compound & system & theory & remark & C 1s core-level binding energy (CLBE, from the surface's pre-adsorption vacuum level, aligned to one measured peak) [eV] \\
\hline
a-HfO$_2$ (6.7 F/nm²) & C atom (bonded to 2 H, C and Al; C-C 1.54 Å, C-Al 1.96 Å) of intact adsorbed AlEt3, adsorption density 0.84 nm⁻² & HSE06 ΔSCF on r2SCAN+rVV10 geometries & its lab check passed, but had no case like this; one small patch, and a learned potential made the glass; the surface is metastable, as it has a lower form & 288.51 \\
α-cristobalite SiO$_2$(101) slab with single (Q3) silanols at a coverage of 4.9 nm⁻² & C atom (in C5H5MgO3; bonded to H, O and 2 C; one of 2 alike) of the adsorbed product of the step O-Mg(C5H5)* + O3 → O-Mg(C5H5O3)* (earlier: MgCp2 binds at O-H and loses Cp as CpH), adsorption density 0.61 nm⁻² & HSE06 ΔSCF on r2SCAN+rVV10 geometries & its lab check passed, but had no case like this; the product may have lower forms & 291.49 \\